Computed values

Calculations on the aqueous equilibrium [LaF5]²⁻ + H2O ⇌ [LaF5(OH)]³⁻ + H⁺ with ωB97M-V/C-PCM//B3LYP-D4 with no outer waters and a literature proton hydration energy (remark: the same calculation in ωB97M-V/SMD missed its lab check) yield a −log K_a at 25 °C of 16.1.

Calculations on the loss of H⁺ and H2O from [TiO(C2H2O4)(H2O)4]²⁺ to give [Ti(C2O4)(OH)(H2O)3]⁺ in aqueous solution (ligand, in any protonation state: oxalate) with ωB97M-V/C-PCM//B3LYP-D4 with no outer waters and a literature proton hydration energy (remark: the same calculation in ωB97M-V/SMD missed its lab check) yield a −log K_a at 25 °C of -15.1.